Computed values

According to r2SCAN ΔSCF on r2SCAN+rVV10 geometries, a Cl atom (bonded to B; accepting an H bond from O) of intact adsorbed BCl3 on hydroxylated monoclinic HfO$_2$($\bar{1}$11) surface (2.3 terminal OH/nm², 2.3 bridging OH/nm²) (at a coverage of 0.76/nm²) (remark: its lab check passed, but had no case like this; a bond of the surface opens) has a Cl 2p3/2 binding energy (referenced to the vacuum level of the adsorbate-free surface, calibrated to one measured line) of 204.32 eV.

According to HSE06 ΔSCF on r2SCAN+rVV10 geometries, a Cl atom (in Cl4H2NSi2; bonded to Si; Cl-Si 2.05 Å) of the adsorbed product of the step O-Si(SiCl3)Cl2* + NH3 → O-Si(SiCl3)Cl(NH2)* + HCl (earlier: Si2Cl6 binds at O-H and loses Cl as HCl; SiCl3 = trichlorosilyl) on α-cristobalite SiO$_2$(101) with 4.9 Q³ silanols/nm² (at a coverage of 0.61/nm²) (remark: its lab check passed, but had no case like this; the product may have lower forms) has a Cl 2p3/2 binding energy (referenced to the vacuum level of the adsorbate-free surface, calibrated to one measured line) of 205.72 eV.